{"compound": "CoMnP2O7", "space_group": "P1, no. 1", "method": "r2SCAN+U", "√⟨u_a²⟩ of P at 298 K [Å]": 0.064, "b-axis RMS displacement of P at 298 K [Å]": 0.068, "rms vibrational amplitude of phosphorus in the c direction at 298 K [Å]": 0.069, "√⟨u_a²⟩ of O at 298 K [Å]": 0.096, "b-axis RMS displacement of O at 298 K [Å]": 0.097, "rms vibrational amplitude of oxygen in the c direction at 298 K [Å]": 0.098}
{"compound": "CdSnSbP", "space_group": "I212121", "method": "r2SCAN+rVV10", "√⟨u_a²⟩ of Cd at 298 K [Å]": 0.139, "b-axis RMS displacement of Cd at 298 K [Å]": 0.133, "rms vibrational amplitude of cadmium in the c direction at 298 K [Å]": 0.139, "√⟨u_a²⟩ of Sn at 298 K [Å]": 0.114, "b-axis RMS displacement of Sn at 298 K [Å]": 0.110, "rms vibrational amplitude of tin in the c direction at 298 K [Å]": 0.106}
{"compound": "MgCd4S5", "space_group": "I-4, no. 82", "method": "r2SCAN+rVV10", "rms vibrational amplitude of magnesium in the c direction at 298 K [Å]": 0.121, "rms displacement of Mg perpendicular to c at 298 K [Å]": 0.120, "rms vibrational amplitude of cadmium in the c direction at 298 K [Å]": 0.134, "rms displacement of Cd perpendicular to c at 298 K [Å]": 0.133, "rms vibrational amplitude of sulfur in the c direction at 298 K [Å]": 0.118, "rms displacement of S perpendicular to c at 298 K [Å]": 0.117}
{"compound": "Mg3ZnO4", "space_group": "Cm, no. 8", "method": "DFT (r2SCAN)", "√⟨u_a²⟩ of Mg at 298 K [Å]": 0.080, "b-axis RMS displacement of Mg at 298 K [Å]": 0.074, "rms vibrational amplitude of magnesium in the c direction at 298 K [Å]": 0.075, "√⟨u_a²⟩ of Zn at 298 K [Å]": 0.081, "b-axis RMS displacement of Zn at 298 K [Å]": 0.081, "rms vibrational amplitude of zinc in the c direction at 298 K [Å]": 0.079}
{"compound": "Ag2AlBSe4", "space_group": "I-4, no. 82", "method": "DFT (r2SCAN)", "rms vibrational amplitude of silver in the c direction at 298 K [Å]": 0.172, "rms displacement of Ag perpendicular to c at 298 K [Å]": 0.166, "rms vibrational amplitude of aluminum in the c direction at 298 K [Å]": 0.102, "rms displacement of Al perpendicular to c at 298 K [Å]": 0.103, "rms vibrational amplitude of boron in the c direction at 298 K [Å]": 0.102, "rms displacement of B perpendicular to c at 298 K [Å]": 0.100}
{"compound": "niobium dioxyfluoride", "space_group": "Cc, no. 9", "method": "DFT (r2SCAN)", "√⟨u_a²⟩ of F at 298 K [Å]": 0.125, "b-axis RMS displacement of F at 298 K [Å]": 0.107, "rms vibrational amplitude of fluorine in the c direction at 298 K [Å]": 0.122}
{"compound": "AgAlGeSe4", "space_group": "I-4, no. 82", "method": "r2SCAN+rVV10", "rms vibrational amplitude of silver in the c direction at 298 K [Å]": 0.153, "rms displacement of Ag perpendicular to c at 298 K [Å]": 0.160, "rms vibrational amplitude of aluminum in the c direction at 298 K [Å]": 0.109, "rms displacement of Al perpendicular to c at 298 K [Å]": 0.108, "rms vibrational amplitude of germanium in the c direction at 298 K [Å]": 0.100, "rms displacement of Ge perpendicular to c at 298 K [Å]": 0.111}
{"compound": "CsPt(SO4)2", "space_group": "P-1, no. 2", "method": "DFT (r2SCAN)", "√⟨u_a²⟩ of Cs at 298 K [Å]": 0.137, "b-axis RMS displacement of Cs at 298 K [Å]": 0.152, "rms vibrational amplitude of cesium in the c direction at 298 K [Å]": 0.148, "√⟨u_a²⟩ of Pt at 298 K [Å]": 0.093, "b-axis RMS displacement of Pt at 298 K [Å]": 0.120, "rms vibrational amplitude of platinum in the c direction at 298 K [Å]": 0.111}
{"compound": "HgZnSeS", "space_group": "R3m, no. 160", "method": "r2SCAN+rVV10", "rms vibrational amplitude of sulfur in the c direction at 298 K [Å]": 0.124, "rms displacement of S perpendicular to c at 298 K [Å]": 0.147}
{"compound": "Ag2Al2TeSe3", "space_group": "C2, no. 5", "method": "r2SCAN+rVV10", "√⟨u_a²⟩ of Ag at 298 K [Å]": 0.183, "b-axis RMS displacement of Ag at 298 K [Å]": 0.187, "rms vibrational amplitude of silver in the c direction at 298 K [Å]": 0.173, "√⟨u_a²⟩ of Al at 298 K [Å]": 0.112, "b-axis RMS displacement of Al at 298 K [Å]": 0.114, "rms vibrational amplitude of aluminum in the c direction at 298 K [Å]": 0.115}
{"compound": "Mn2CoSb", "space_group": "Imm2, no. 44", "method": "DFT (r2SCAN)", "√⟨u_a²⟩ of Sb at 298 K [Å]": 0.074, "b-axis RMS displacement of Sb at 298 K [Å]": 0.074, "rms vibrational amplitude of antimony in the c direction at 298 K [Å]": 0.108}
{"compound": "MgInGaF6", "space_group": "P312, no. 149", "method": "DFT (r2SCAN)", "rms vibrational amplitude of magnesium in the c direction at 298 K [Å]": 0.141, "rms displacement of Mg perpendicular to c at 298 K [Å]": 0.103, "rms vibrational amplitude of indium in the c direction at 298 K [Å]": 0.183, "rms displacement of In perpendicular to c at 298 K [Å]": 0.178, "rms vibrational amplitude of gallium in the c direction at 298 K [Å]": 0.131, "rms displacement of Ga perpendicular to c at 298 K [Å]": 0.099}
{"compound": "Bi2MgMnO6", "space_group": "R3, no. 146", "method": "r2SCAN+U", "rms vibrational amplitude of bismuth in the c direction at 298 K [Å]": 0.071, "rms displacement of Bi perpendicular to c at 298 K [Å]": 0.082, "rms vibrational amplitude of magnesium in the c direction at 298 K [Å]": 0.073, "rms displacement of Mg perpendicular to c at 298 K [Å]": 0.073, "rms vibrational amplitude of manganese in the c direction at 298 K [Å]": 0.060, "rms displacement of Mn perpendicular to c at 298 K [Å]": 0.059}
{"compound": "Sr2ScGaS5", "space_group": "Cmc2_1, no. 36", "method": "DFT (r2SCAN)", "√⟨u_a²⟩ of Ga at 298 K [Å]": 0.086, "b-axis RMS displacement of Ga at 298 K [Å]": 0.098, "rms vibrational amplitude of gallium in the c direction at 298 K [Å]": 0.095, "√⟨u_a²⟩ of S at 298 K [Å]": 0.089, "b-axis RMS displacement of S at 298 K [Å]": 0.098, "rms vibrational amplitude of sulfur in the c direction at 298 K [Å]": 0.096}
{"compound": "AgCuPSe4", "space_group": "I-4, no. 82", "method": "r2SCAN+rVV10", "rms vibrational amplitude of silver in the c direction at 298 K [Å]": 0.253, "rms displacement of Ag perpendicular to c at 298 K [Å]": 0.151, "rms vibrational amplitude of copper in the c direction at 298 K [Å]": 0.163, "rms displacement of Cu perpendicular to c at 298 K [Å]": 0.144, "rms vibrational amplitude of phosphorus in the c direction at 298 K [Å]": 0.119, "rms displacement of P perpendicular to c at 298 K [Å]": 0.130}
{"compound": "Sb2OSe2", "space_group": "C2/m, no. 12", "method": "r2SCAN+rVV10", "√⟨u_a²⟩ of Sb at 298 K [Å]": 0.114, "b-axis RMS displacement of Sb at 298 K [Å]": 0.111, "rms vibrational amplitude of antimony in the c direction at 298 K [Å]": 0.139, "√⟨u_a²⟩ of O at 298 K [Å]": 0.160, "b-axis RMS displacement of O at 298 K [Å]": 0.076, "rms vibrational amplitude of oxygen in the c direction at 298 K [Å]": 0.096}